{"formula": "thermal atomic layer deposition of Ir by sequential exposure of Ir(111) to (η⁵-C₅H₄Et)Ir(η⁴-1,3-C₆H₈) and N2O", "case": "doses: 10 Pa for 2 s then 100 Pa for 10 s, with 5 s purges, chd: 1,3-cyclohexadiene", "xc": "a mean-field microkinetic model on optB88-vdW//rev-vdW-DF2 (worse than guessing on published processes)", "remark": "this model missed its lab check; the model has no sink for the precursor's carbon, so any that stays limits growth; self-limited growth, with solid C favoured", "net growth per cycle (GPC) of Ir at 300 °C [atoms/nm²]": 0.96}